Computed values

r2SCAN+rVV10 predicts that the band of the umbrella of CH3 bonded to N (4 modes per cell) at the reacting site after the step Hf(NEtMe)4 → Hf(NEtMe)3* + NEtMe* on bare buckled-dimer Si(100)-p(2×2) surface (1.2 nm² surface cell) (remark: the product may have lower forms) has a harmonic wavenumber (intensity-weighted mean) of 1413 cm-1. r2SCAN+rVV10 predicts that the band of the Si-O stretch of OH bonded to In and Si (mixed with the motion of the slab's own bonds; one mode per cell) at the reacting site after the step O-H* + InMe3 → O-InMe2* + CH4 on α-cristobalite SiO2(101) with 4.9 single silanols per nm² (1.6 nm² cell) (remark: such values missed their lab check in r2SCAN+rVV10; the product may have lower forms) has a harmonic wavenumber of 862 cm-1 and a harmonic wavenumber with D in place of H of 862 cm-1.